formula, case, functional, remark, equilibrium trap charge state with the Fermi level at Ev of Si0.75Ge0.25 [e], stable charge state for the Fermi level at the Si0.75Ge0.25 conduction band minimum [e]
interstitial H near the interface of HfO2/SiO2 on Si0.75Ge0.25(001) strained to Si, "1.6 Å into the amorphous SiO2 from interface 4, the lower (001) face of Si0.75Ge0.25 against SiO2, bonded to 1 O at charge +1, bonded to 1 Si at charge -1", HSE06, one site in one model; shallow levels aren't counted; probably a metastable form, 1, -1